Computed values

When Ni2CrZn5O8 (P4/mmm) is calculated with r²SCAN, the formation energy is -1.4 eV/atom.
When In2MgSe2Te2 (C2) is calculated with GGA-PBEsol, the formation energy is -0.6 eV/atom.
When RhIrMoTa (Pmmm) is calculated with rev-vdW-DF2, the formation energy is -0.4 eV/atom.
When Pd6Sc2B (Fm-3m) is calculated with r²SCAN-L, the formation energy is -0.7 eV/atom.
When Cu3HgZn (C2/c) is calculated with PET-OMat-S (machine-learned potential), the formation energy is 0.1 eV/atom.
We ran SevenNet-0 (machine-learned potential) on MgTiO3 (Cmcm) and found that its formation energy is -2.9 eV/atom. When MgTiO3 (geikielite, R-3) is measured, the formation enthalpy is -1572.6 kJ/mol (298.15 K).
When TmKO2 (R-3m) is calculated with MACE-MPA-0 (machine-learned potential), the formation energy is -3.0 eV/atom.
When HgCaGe (P6_3mc) is calculated with HSE (remark: doubtful: it includes the strain energy of another functional's geometry), the formation energy is -0.5 eV/atom.